Computed values

| crystal | symmetry | system | method | remark | result |
|---|---|---|---|---|---|
| CoFe | - | (010) film, ≈10-Å-thick layer, film plane {110} in the underlying cubic frame | PBEsol | - | mean density of states in a window of roughly ±0.2 eV centred on E$_{F}$ 0.926 states/eV per atom; spin polarization near E$_{F}$ -61.07 %; largest local spin magnetic moment μ$_{spin}$ 2.776 μ_B |
| hexagonal BaTaS$_{3}$ | P6$_{3}$/mmc, no. 194 | (10$\bar{1}$0)-oriented surface, film thickness 5.9 Å | PBEsol | doubtful | mean density of states in a window of roughly ±0.2 eV centred on E$_{F}$ 0.337 states/eV per atom |
| CaPd2As2 | I4/mmm | (100) surface, 4.3 Å film | r2SCAN | doubtful | mean density of states in a window of roughly ±0.2 eV centred on E$_{F}$ 0.407 states/eV per atom |
| B1 HfN | - | (001)-oriented surface, film thickness 13.6 Å | PBEsol | - | mean density of states in a window of roughly ±0.2 eV centred on E$_{F}$ 0.269 states/eV per atom |